Calculated properties

compound & case & method & result \\
\hline
Mg substituting for one Al atom at a depth of 1.1 Å in Al-terminated Al3Ta(110) & - & rev-vdW-DF2 & height of Mg relative to the top atomic plane of the clean surface -1.03 Å; Mg displacement from the ideal lattice site 0.02 Å; Mg–Al NN distance 2.76 Å; Mg–Ta NN distance 2.79 Å; Bader charge on Mg 1.41 e; largest host-lattice atomic displacement u_max 0.07 Å \\
substitutional Mg at the Si site 0.3 Å below the Ni/Si-terminated NiSi(111) surface & unit cell with b < a < c & rev-vdW-DF2 & height of Mg relative to the top atomic plane of the clean surface 0.02 Å; Mg displacement from the ideal lattice site 0.63 Å; Mg–Ni NN distance 2.48 Å; Mg–Si NN distance 2.80 Å; Bader charge on Mg 1.41 e; largest host-lattice atomic displacement u_max 0.27 Å \\
Mg in place of one Si atom 2.6 Å below the Si-terminated MnP-type RhSi(011) surface & axes b < a < c & rev-vdW-DF2 & height of Mg relative to the top atomic plane of the clean surface -2.35 Å; Mg displacement from the ideal lattice site 0.24 Å; Mg–Rh NN distance 2.53 Å; Mg–Si NN distance 2.78 Å; Bader charge on Mg 1.49 e; largest host-lattice atomic displacement u_max 0.42 Å \\
Ni-terminated δ-Ni2Si(100) with Mg substituted for one Si atom 3.1 Å below the surface & unit cell with b < a < c & rev-vdW-DF2 & height of Mg relative to the top atomic plane of the clean surface -3.07 Å; Mg displacement from the ideal lattice site 0.03 Å; Mg–Ni NN distance 2.41 Å; Bader charge on Mg 1.48 e; largest host-lattice atomic displacement u_max 0.17 Å \\
W(100) with one W atom 3.1 Å below the surface replaced by Mg & - & rev-vdW-DF2 & height of Mg relative to the top atomic plane of the clean surface -3.07 Å; Mg displacement from the ideal lattice site 0.01 Å; Mg–W NN distance 2.76 Å; Bader charge on Mg 1.50 e; largest host-lattice atomic displacement u_max 0.06 Å \\
Mg substituting for one Al atom at a depth of 4.0 Å in Al-terminated Al3Ti(110) & - & rev-vdW-DF2 & height of Mg relative to the top atomic plane of the clean surface -3.94 Å; Mg displacement from the ideal lattice site 0.03 Å; Mg–Ti NN distance 2.78 Å; Mg–Al NN distance 2.86 Å; Bader charge on Mg 1.36 e; largest host-lattice atomic displacement u_max 0.14 Å \\
Mg_Mo in the outermost atomic layer of Mo(110) & - & rev-vdW-DF2 & height of Mg relative to the top atomic plane of the clean surface 0.51 Å; Mg displacement from the ideal lattice site 0.51 Å; Mg–Mo NN distance 2.90 Å; Bader charge on Mg 1.29 e; largest host-lattice atomic displacement u_max 0.13 Å \\
Cu(110) with one Cu atom 2.5 Å below the surface replaced by Mg & - & rev-vdW-DF2 & height of Mg relative to the top atomic plane of the clean surface -2.42 Å; Mg displacement from the ideal lattice site 0.05 Å; Mg–Cu NN distance 2.53 Å; Bader charge on Mg 1.50 e; largest host-lattice atomic displacement u_max 0.11 Å \\